Computed values

## C1 Ta1 in Fm-3m, randomly distributed O_C substitutional defects, 12.0 per 100 lattice sites, or 24% of the C sites
DFT-PBEsol results
typical O–O nearest-neighbor distance: 2.85 Å
typical dNN(O→C): 3.02 Å
typical dNN(O→Ta): 2.18 Å
typical C–C nearest-neighbor distance: 3.11 Å
typical dNN(C→Ta): 2.12 Å
typical Ta–Ta nearest-neighbor distance: 2.97 Å

## InGaZnO4 (amorphous), In atom (bonded to 6 O; 3.48 Å from the defect) at interstitial H (charge +1; as a hydroxyl; nearest metals In at 2.4 Å, Zn at 2.5 Å, Zn at 2.6 Å, In at 2.6 Å and Ga at 2.7 Å)
DFT-r2SCAN results
remark: such values missed their lab check, which had only other elements; a learned potential made the glass
¹¹⁵In quadrupolar coupling constant C_Q: 196 MHz
asymmetry parameter η of the electric field gradient tensor: 0.59

## normal O site near the interface of an amorphous HfO2 film on amorphous InGaZnO4, 3.1 Å into the amorphous HfO2 from interface 1, total charge +1, reaction: O-H → H on another O, sought towards the channel's middle
DFT-r2SCAN results
remark: one path at one site in one model; only H's modes are counted; not checked against measurements
ΔZPE of the forward barrier for H: -0.137 eV
ZPE(TS) − ZPE(initial state), D isotope: -0.097 eV
zero-point shift of the backward barrier, protium: -0.142 eV
ΔZPE‡_rev (D): -0.101 eV
reaction ZPE change, products minus reactants, with ¹H: 0.006 eV
zero-point energy contribution to ΔE of reaction, with deuterium: 0.004 eV

## the asymmetric 50.1° grain boundary (2 -3 0)/(-2 8 -7) (Σ39) in fcc Rh
DFT-PBEsol results
remark: not checked against measurements
grain boundary energy: 1.74 J m-2

## polar orthorhombic (Pca21) ZrO2 with Mg on 3.12% of the cation sites and compensating vacancies on 1.56% of the O sites, clamped to the polar phase's (001) plane at +1% biaxial strain, in its own lowest orientation, one quasi-random Zr31MgO63 cell
HSE06 on r2SCAN+rVV10 geometries results
remark: not checked against measurements
computed band gap Eg (counting any defect levels): 5.2 eV

## a-InGaZnO (In:Ga:Zn = 1:1:2), O atom (bonded to 2 In and 1 Ga; 3.24 Å from the defect) at an O vacancy holding two H (charge 0; as two H on metals; the missing O was bonded to 1 In, 1 Ga and 2 Zn; nearest metals In at 1.9 Å, Zn at 2.4 Å, Zn at 2.4 Å, Ga at 2.7 Å and Zn at 3.4 Å)
HSE06 on r2SCAN geometries results
remark: such values missed their lab check; a learned potential made the glass; includes a lasting rearrangement of the glass
¹⁷O quadrupole coupling constant (C_Q): -3.97 MHz

## a-InGaZnO (In:Ga:Zn = 1:2:1), O atom (bonded to 1 In and 2 Ga; 3.98 Å from the defect) at an O vacancy holding one H (charge -1; as H on metal; the missing O was bonded to 1 In, 2 Ga and 1 Zn; nearest metals Ga at 1.6 Å, In at 1.8 Å, Ga at 2.1 Å, Zn at 2.6 Å and Zn at 3.6 Å)
DFT-r2SCAN results
remark: such values missed their lab check; a learned potential made the glass; metals trap two of the electrons, and in HSE06 such forms are almost never as stable as charge +1
¹⁷O quadrupole coupling constant (C_Q): 5.49 MHz
asymmetry parameter η of the electric field gradient tensor: 0.56

## MoO(HCl)(NH2)Cl2* → MoO(NH2)Cl2* + HCl* on the Mo/N-terminated β-Mo2N(001) surface
RPBE//rev-vdW-DF2 results
remark: this method puts whole depositions too far uphill
energy change of the surface reaction, each species adsorbed on its own: 0.02 eV

## HCl adsorbate on a tetragonal MoSi2(112) slab with Si termination and a pre-existing F adlayer of 9.7 atoms nm⁻², 1.24 nm² cell
rev-vdW-DF2 results
remark: the surface itself rearranges; may include a further rebuilding of the surface
d(Cl–H) in the adsorbate: 1.30 Å

## WSi2 in I4/mmm, C11b structure, in shear on (110) along [1-11], other stresses relaxed
DFT-PBEsol results
shear component of the Cauchy stress at an imposed shear strain of 1.4%: 2.75 GPa
shear component of the Cauchy stress at an imposed shear strain of 3.5%: 6.79 GPa
shear component of the Cauchy stress at an imposed shear strain of 7%: 13.1 GPa
shear component of the Cauchy stress at an imposed shear strain of 10.5%: 18.4 GPa
shear component of the Cauchy stress at an imposed shear strain of 14%: 22.8 GPa
shear component of the Cauchy stress at an imposed shear strain of 17.5%: 26.1 GPa

## a-InGaZnO (In:Ga:Zn = 1:3:2), O atom (neighbours Zn at 1.89 Å (which has 4 O), Zn at 1.92 Å (4 O), Zn at 2.03 Å (4 O), Ga at 2.07 Å (5 O)), defect-free, quenched sample 4, 1 eV broadening, energy scale calibrated to ZnO's measured peak
LAK with a full core hole on r2SCAN geometries results
remark: not checked against measurements; a learned potential made the glass
oxygen K-edge photoabsorption cross section at peak 1 of 3: 1.00 Mb
σ_peak (O K-edge, 2nd of 3 peaks): 0.75 Mb
oxygen K-edge X-ray absorption cross section at peak 3 of 3: 0.73 Mb

## compacted SiO2 glass, reaction Si-O + H2O → Si-OH + H-O of one molecule with one Si-O bond, lowest found in a search over such bonds
r2SCAN+rVV10 results
remark: this method missed its lab check on reaction energies; the glass is a bond-switching model
net reaction energy E_rxn (reference: molecule in vacuum and empty glass matrix, negative values favorable): -0.90 eV

## the aqueous cleavage of the Si-Si bond of SiH3-SiH3 (a cluster model of silicon) by F⁻ with NH4⁺, 3 further explicit waters, etchant at 1 mol/L, its parts already together, associative path
DLPNO-CCSD(T)/CBS//B3LYP-D4 plus ωB97M-V/SMD solvation results
remark: this method missed its lab check; no saddle was found, so a constrained structure stands in for it
ΔG(separated reactants → TS2) for Si–Si bond cleavage at 25 °C: 95.1 kJ mol⁻¹
Gibbs energy ΔG of transition state 3 (silicon–oxygen bond formation) at 25 °C with respect to the reactants at infinite separation: 98.2 kJ mol⁻¹

## H-covered Ni(111) at a coverage of 1.6 H atoms/nm², starting from the clean surface, reaction 1/2 H2(g) → H(surface), 0.62 nm² cell
rev-vdW-DF2//r2SCAN+rVV10 results
remark: r2SCAN+rVV10 missed its lab check
mean energy of reaction for building up this coverage from zero: -0.53 eV

## clean (100)-oriented TiN surface, ethanethiol adsorbed, 1.16 nm² cell, gas at 10 Pa
transition-state theory on r2SCAN+rVV10 results
remark: not checked against measurements
log10 of the equilibrium fractional coverage by the intact molecule at 250 °C, ignoring reactions: -4.8

## rearranged form of fluorinated β-Ga2O3(010), with terminal F and bridging F, after replacing 2.9 O per nm² by 2 F each, reaction O(surface) + 2 HF(g) → 2 F(surface) + H2O(g), 1.37 nm² cell
r2SCAN+rVV10 results
remark: not checked against measurements; a rebuilt layer, which a real surface needn't reach
mean energy of reaction for building up this coverage from zero: -1.14 eV
mean energy change of the reaction on going from 2.2 nm⁻² to this coverage: -1.49 eV